Simulation summary

Task: estimate the r2SCAN result for YRuB [P-6m2].
Answer: imaginary part of the dielectric constant due to interband transitions at 0.5 eV 55, imaginary part of the dielectric constant due to interband transitions at 0.75 eV 76, imaginary part of the dielectric constant due to interband transitions at 1 eV 33, imaginary part of the dielectric constant due to interband transitions at 1.25 eV 22, imaginary part of the dielectric constant due to interband transitions at 1.5 eV 20 and imaginary part of the dielectric constant due to interband transitions at 2 eV 24

Task: estimate the r2SCAN result for RhPtSb4 [P21/c].
Answer: imaginary part of the dielectric constant due to interband transitions at 3 eV 22 and imaginary part of the dielectric constant due to interband transitions at 5 eV 8.2

Task: estimate the r2SCAN result for ZrCuZn [Immm].
Answer: imaginary part of the dielectric constant due to interband transitions at 3 eV 11 and imaginary part of the dielectric constant due to interband transitions at 5 eV 7.8

Task: estimate the r2SCAN result for Rh4AuZnGa2 [P4/mmm].
Answer: imaginary part of the dielectric constant due to interband transitions at 0.5 eV 54, imaginary part of the dielectric constant due to interband transitions at 0.75 eV 32, imaginary part of the dielectric constant due to interband transitions at 1 eV 24, imaginary part of the dielectric constant due to interband transitions at 1.25 eV 22, imaginary part of the dielectric constant due to interband transitions at 1.5 eV 21 and imaginary part of the dielectric constant due to interband transitions at 2 eV 20